Computed values

Zr2Ni2Ag(211) [P4/mbm] (ISPIN = 1) was studied in r²SCAN, where its specific surface energy equals 1.8 J m⁻².
Within r²SCAN, YMn8Fe4(110) [Cm] is found to have a specific surface energy of 1.9 J m⁻².
Within r²SCAN, Mg3RhSn(132) [Cmcm] is found to have a specific surface energy of 1.0 J m⁻².
La16MnO16Se3S8(010) [Fmm2] was studied in r²SCAN, where its specific surface energy equals 0.8 J m⁻².